crystal; system; method; remark; initial-state chemical shift of the Zn 1s binding energy from its mean in the defect-free film [eV]; defect-induced initial-state shift in the Zn 1s binding energy of the same atom [eV]
amorphous InGaZnO₄ cooled from the melt at 270 K/ps; "Zn atom (bonded to 3 O; to 4 O without the defect; 3.58 Å from the defect) at an O vacancy holding one H (charge -1; as H on metal; the missing O was bonded to 2 In and 1 Zn; nearest metals In at 1.9 Å, In at 2.0 Å, In at 2.6 Å, Ga at 3.2 Å and Ga at 3.3 Å)"; DFT (r2SCAN); "not checked against measurements; a learned potential made the glass; metals trap two of the electrons, and in HSE06 such forms are almost never as stable as charge +1; includes a lasting rearrangement of the glass; without the cell's charged background, about 0.2 eV higher per unit of positive charge; with the core hole its sign may differ"; 0.54; 1.28